Computed values

compound & symmetry & system & theory & density of states N(E) averaged over approximately E$_F$ ± 0.2 eV [states/eV per atom] \\
\hline
ordered Ru$_2$Ge$_{0.5}$Si$_{0.5}$ & P$\bar{6}$m2, no. 187 & 6 GPa & r2SCAN meta-GGA & 1.303 \\
K2WCl6 & Fm-3m & - & DFT (PBEsol) & 1.051 \\